Calculated properties

SevenNet-l3i5 (machine-learned potential) gives Mg5SSe4 in I4/mmm (remark: without LO-TO splitting) a highest zone-center phonon frequency of 285 cm-1. r2SCAN predicts that RbLiGeF6 in P312 (remark: without LO-TO splitting) has a highest zone-center phonon frequency of 612 cm-1.